Calculated properties

We ran DFT-PBE on H in Pd containing 10 ppm of vacancies at 125 °C and found that its migration barrier is 0.251 eV and its trap's binding energy is 0.150 eV. We ran optB86b-vdW on TaTeSe₄ in Cmc2₁ and found that its exfoliation energy is 20.7 meV/Å². We ran PBE bands matched to HSE06, with golden-rule ionisation and PBE phonon scattering in an energy-diffusion equation on a 1 µm, 2×10¹⁵ cm⁻³ doped GaAs layer and found that its field at which holes ionise 10⁴ times per cm is 0.296 MV/cm. We ran r2SCAN+rVV10 on a (001)-oriented surface of CsSrPd₃Sb₃ in Pmmm (another cut) (remark: perhaps lowered by a distortion) and found that its surface energy is 0.49 J/m².